First-principles data

| compound | symmetry | case | method | remark | result |
|---|---|---|---|---|---|
| γ-TiCu | #129 | (100) face, 6.2 Å thick film | DFT-PBEsol | - | density of states at the Fermi level 1.032 states/eV per atom |
| delta′-Ti2N | I41/amd | (100) surface, 10.3 Å film | PW91 | - | density of states at the Fermi level 0.790 states/eV per atom |
| TaSe₂ (tantalum selenide) | #194 | - | DFT-PBE | - | density of states at the Fermi level 0.911 states/eV per atom |
| CoB (cobalt boride) | #62 | - | DFT-r2SCAN | - | density of states at the Fermi level 0.116 states/eV per atom |
| Ta5Nb | P2/m | (100) surface, 5.7 Å film | DFT-PBE | doubtful | density of states at the Fermi level 1.111 states/eV per atom |
| CuNi2I6 | C2/m | - | r2SCAN+rVV10 | not the ground state | density of states at the Fermi level 0.603 states/eV per atom; spin polarisation near the Fermi level 5.53 %; largest spin moment on one atom 1.366 μB |
| BaSi (barium silicide) | #63 | (001) face, 10.2 Å thick film | DFT (LDA) | - | density of states at the Fermi level 0.713 states/eV per atom |
| CoNiB₂ (cobalt nickel boride) | #31 | (100) face, 5.9 Å thick film | DFT-PBEsol | - | density of states at the Fermi level 0.629 states/eV per atom |
| bcc In | - | (111) face, 8.8 Å thick film | r2SCAN+SOC | doubtful | density of states at the Fermi level 0.220 states/eV per atom |
| Mn3Pt | P63/mmc | (10-10) surface, 8.9 Å film | DFT-r2SCAN | doubtful | density of states at the Fermi level 0.729 states/eV per atom |
| ordered PtGe₀.₅Si₀.₅ | #11 | (010) face, 5.5 Å thick film | DFT-PBE | doubtful | density of states at the Fermi level 0.447 states/eV per atom |
| Cu4Al | R-3m | - | WC | doubtful | density of states at the Fermi level 0.300 states/eV per atom |
| Ni₂AlAs (nickel aluminum arsenide) | #31 | (100) face, 10.6 Å thick film | DFT-r2SCAN | - | density of states at the Fermi level 0.454 states/eV per atom |
| PtNiSi₂ (platinum nickel silicide) | #26 | - | DFT-PBEsol | - | density of states at the Fermi level 0.241 states/eV per atom |
| NbSiC₂ | - | (11-20) film, approx. thickness 8 Å, Ti instead of the outermost Nb | DFT-r2SCAN | - | density of states at the Fermi level 0.408 states/eV per atom |
| Ir2Al9 | P21/c | (001) surface, 8.7 Å film | DFT-r2SCAN | doubtful | density of states at the Fermi level 0.411 states/eV per atom |
| SnCuO₂ (tin copper oxide) | #99 | sheet, 1L | r2SCAN+D3(BJ)-ATM | - | density of states at the Fermi level 0.206 states/eV per atom |
| 1T-TiSSe | P3m1 | sheet, 5 layers | DFT-PBEsol | - | density of states at the Fermi level 0.242 states/eV per atom |
| marcasite FeTe₂ | #58 | (010) face, 6.3 Å thick film | DFT-PBE | doubtful | density of states at the Fermi level 0.688 states/eV per atom |
| AgSi₄ (silver silicide) | #69 | (100) face, 7.4 Å thick film | SCC-DFTB (tight binding) | - | density of states at the Fermi level 0.275 states/eV per atom |
| intermetallic TiMo | #65 | (100) face, 11.1 Å thick film | DFT (LDA) | doubtful | density of states at the Fermi level 1.320 states/eV per atom |
| intermetallic Ti₂NiSn | #40 | - | DFT-PBEsol | - | density of states at the Fermi level 0.913 states/eV per atom |
| In₃AsP₂ | #99 | (110) face, 8.5 Å thick film | DFT-PBE | - | density of states at the Fermi level 0.382 states/eV per atom |
| HfFeSe | F-43m | (110) surface, 10.1 Å film | DFT-PBE | doubtful | density of states at the Fermi level 0.339 states/eV per atom |
| intermetallic ScTaRu₂ | #225 | (110) face, 11.1 Å thick film | DFT-PBE | - | density of states at the Fermi level 0.750 states/eV per atom |
| intermetallic NiCu | #129 | (001) face, 21.1 Å thick film | DFT-PBEsol | - | density of states at the Fermi level 1.302 states/eV per atom; spin polarisation near the Fermi level -66.54 %; largest spin moment on one atom 0.434 μB |
| AgSe | C2/c | (010) surface, 6.2 Å film | DFT-PBEsol | - | density of states at the Fermi level 0.981 states/eV per atom |
| Ni | #225 | (110) face, 9.8 Å thick film | DFT-PBE | - | density of states at the Fermi level 1.642 states/eV per atom; spin polarisation near the Fermi level -81.86 %; largest spin moment on one atom 0.749 μB |
| intermetallic WCu | #67 | (001) face, 8.0 Å thick film | DFT (LDA) | doubtful | density of states at the Fermi level 0.755 states/eV per atom |
| NiCr₂Te₄ (nickel chromium telluride) | #12 | (001) face, 11.9 Å thick film | WC | - | density of states at the Fermi level 0.852 states/eV per atom; spin polarisation near the Fermi level 16.48 %; largest spin moment on one atom 3.655 μB |
| LaB₅C | #99 | - | optB88-vdW | - | density of states at the Fermi level 0.210 states/eV per atom |
| rock-salt HfC | - | (110) face, 11.3 Å thick film | revPBE | doubtful | density of states at the Fermi level 0.305 states/eV per atom |